Calculations on an O atom (neighbours Ga at 1.82 Å (which has 4 O), Ga at 1.89 Å (5 O), Zn at 2.02 Å (4 O); 2.53 Å from the defect) at an O vacancy holding one H (charge +1; as H on metal; the missing O was bonded to 2 Ga and 1 Zn; nearest metals Ga at 1.8 Å, Ga at 2.2 Å, Zn at 2.4 Å, Ga at 2.9 Å and Ga at 3.1 Å) in gallium zinc oxide (amorphous, 5 Ga per 1 Zn) with HSE06 on r2SCAN geometries (remark: such values missed their lab check; a learned potential made the glass) yield a quadrupole coupling C_Q of ¹⁷O of 5.12 MHz and a field-gradient asymmetry η of 0.70.
With r2SCAN+rVV10, we obtain for N-doped Pca2₁ Hf₀.₅Zr₀.₅O₂ with N substituting on 3.12% of the anion sublattice and compensating O vacancies on 1.56% of O sites ((001) thin film under -2% epitaxial strain, equal biaxial, one Hf₁₆Zr₁₆O₆₁N₂ SQS supercell, single-domain, Cartesian 1 along the longest lattice vector of the polar cell, 3 along +P with fluorite as the zero of polarization) (remark: not checked against measurements) an elastic constant C11 of 457 GPa, an elastic constant C22 of 408 GPa, an elastic constant C33 of 434 GPa, an elastic constant C23 of 156 GPa, an elastic constant C13 of 144 GPa and an elastic constant C12 of 204 GPa.
With PBEsol on HSE06 geometries, we obtain for vanadium (V, which isn't a vacancy) on In's site in bixbyite In2O3 (Ia-3) (charge 0, spin 1, on the In site with 6 O at a mean 2.19 Å, about C2 symmetry, nucleus: V with 6 O at 2.02 to 2.15 Å, part of the defect and with the most spin) (remark: transition-metal guests' couplings missed their lab check; the orbital term is left out, and may be large) an isotropic ⁵¹V hyperfine coupling a of -90.8 MHz and an axial ⁵¹V hyperfine coupling b (A∥ = a + 2b) of 19.5 MHz.
Calculations on the homogeneous gas-phase protolytic reaction between Mo(NH₂)₂Cl₂ and NH₃ producing Mo(NH₂)₃Cl and HCl with CCSD(T)//ωB97X-D3(BJ) (remark: the same calculation in ωB97M-V missed its lab check on transition metals' reaction enthalpies) yield a reaction enthalpy at 298 K of 71.4 kJ/mol.
With rev-vdW-DF2, we obtain for Ti(N(CH3)2)3Cp adsorbed on Si-terminated C54-TiSi2(111) precovered with 17.6 Ti per nm² (A = 1.82 nm²) (remark: this method missed its lab check on clean surfaces) a formation energy (against Ti(N(CH3)2)3Cp(g)) of -3.61 eV.
Calculations on the elementary step HCOOH* → COOH* + H* on EtCp-covered Ir(111) (1.9 EtCp nm⁻²) (A = 1.61 nm²) with harmonic transition-state theory on r2SCAN+rVV10//rev-vdW-DF2 (remark: the same calculation in rev-vdW-DF2 missed its lab check on clean surfaces' barriers) yield a log10 of the forward rate constant in s⁻¹ (200 °C) of 7.0, a log10 of the forward rate constant in s⁻¹ (300 °C) of 7.6, a log10 of the forward rate constant in s⁻¹ (400 °C) of 8.1 and a log10 of the backward rate constant in s⁻¹ (300 °C, per site at unit coverages) of 1.1.
With binary-encounter-Bethe (BEB) theory on G0W0 levels//ωB97X-D3(BJ), we obtain for gaseous SnF4(NH3) (name: amminetetrafluorotin) (remark: not checked against measurements) an electron energy at the peak of the ionization cross section of 104 eV.
With r2SCAN+rVV10, we obtain for the removal of one surface atom as LaF3(g) on bare hexagonal La₂O₃(0001) after exchange of 1.7 O/nm², each for 2 F (cell area 1.20 nm²) (remark: not checked against measurements; an upper bound) a removal energy (at the easiest site found, with any ligands taken from the surface) of 6.59 eV.
Calculations on the aqueous conversion of [VO(SO4)(H2O)4] (distorted octahedral, doublet, ligand bound by 1 sulfuryl O) to [VO(SO4)(H2O)2] (square pyramidal, doublet, ligand bound by 2 sulfuryl O) (balanced by liquid water; ligand, in any protonation state: sulfate) with ωB97M-V/SMD//B3LYP-D4 with no outer waters (remark: not checked against measurements) yield a standard Gibbs energy change at 25 °C of 2.7 kJ/mol.
With binary-encounter-Bethe (BEB) theory on G0W0 levels//ωB97X-D3(BJ), we obtain for gaseous CoI(CO) (name: carbonyliodocobalt) (remark: not checked against measurements) a peak total electron-impact ionization cross section of 12.1 Å² and an electron energy at the peak of the ionization cross section of 76 eV.
With B3LYP-D4/C-PCM, we obtain for the second intermediate in the aqueous cleavage of the Sn-O bond of Sn(OH)3-OSn(OH)3 (a cluster model of SnO2) by H3PO4 (no further explicit waters, etchant at 1 mol/L, a path on which the metal first binds the new group; at this point: with the bond whole and a new group other than water on the metal) a Sn-O distance (bond to the leaving group) of 2.177 Å.
With r2SCAN+rVV10, we obtain for the band of the bend of OH bonded to Hf and Si (one mode per cell) at the reacting site after the step O-HfCl3* + H2 → O-HfHCl2* + HCl (earlier: HfCl4 binds at O-H and loses Cl as HCl) on α-cristobalite SiO2(101) with 4.9 single silanols per nm² (1.6 nm² cell) (remark: not checked against measurements; the product may have lower forms) an infrared intensity (per cell, field normal to the surface) of 140 km/mol.
Calculations on the band of the skeletal bend at CH bonded to two C and Ru (2 modes per cell) at the reacting site after the step Ru(chd)(CO)3 → Ru(chd)(CO)2* + CO (chd = 1,3-cyclohexadiene) on OH-terminated α-Al₂O₃(0001) with 15.3 bridging OH nm⁻² (simulation cell of 1.4 nm²) with rev-vdW-DF2 (remark: not checked against measurements; the product may have lower forms) yield an infrared intensity (per cell, field normal to the surface) of 20 km/mol.
Calculations on Ga on Zr's site next to N on O's site in monoclinic ZrO2 (P21/c) (charge +3, at a 3-fold site of O, C1 symmetry) with PBEsol at r2SCAN's lattice yield a bond length N-O (the shortest at the defect) of 1.302 Å.
Calculations on gaseous TaCl5(NCMe) (name: (acetonitrile)pentachlorotantalum) with PBE0-D3(BJ)//ωB97X-D3(BJ) (remark: not checked against measurements; the ion may have a lower form) yield an adiabatic electron affinity of 2.07 eV.
Calculations on wurtzite GaN alloyed with Zn and Hf at 8.33% and 8.33% of the cation sites, respectively ((0001) film, +2% biaxial strain, Ga₄₀Zn₄Hf₄N₄₈ SQS cell, homogeneous polarization switching via the h-BN-like structure) with HSE06 on r2SCAN+rVV10 geometries (remark: not checked against measurements) yield a switching barrier of 368.6 meV per formula unit.